DFT results

| Compound | Space group | Theory | Shear modulus [GPa] | Young modulus [GPa] |
|---|---|---|---|---|
| tetragonal Ta18As5Se4 | P4/nmm, tetragonal | r2SCAN+rVV10 | 77 | 183 |
| orthorhombic HfFe6Ge6 | Immm, orthorhombic | DFT-r2SCAN | 83 | 209 |
| hexagonal Y2CoAl | P63/mmc, hexagonal | DFT-r2SCAN | 21 | 54 |
| triclinic CsRbTeCl2F4 | P-1, triclinic | DFT-r2SCAN | 5 | 12 |
| orthorhombic ZnBeTe2 | Pmn21, orthorhombic | DFT-r2SCAN | 31 | 79 |
| cubic TmPt4In | F-43m, cubic | DFT-r2SCAN | 60 | 163 |
| monoclinic Zr9N11 | P2/m, monoclinic | DFT-r2SCAN | 103 | 254 |
| trigonal Nd2O2(CN2) | P-3m1, trigonal | r2SCAN+D4 | 21 | 60 |
| trigonal Nb4Al4Si7C14 | P3m1, trigonal | DFT-r2SCAN | 177 | 423 |
| tetragonal HgZn3Te4 | I-42m, tetragonal | r2SCAN+rVV10 | 22 | 57 |
| tetragonal Li7O2Cl3 | I4/mmm, tetragonal | r2SCAN+rVV10 | 35 | 85 |
| rhombohedral Ir2Nb9N8 | R3m, rhombohedral | DFT (LDA) | 188 | 476 |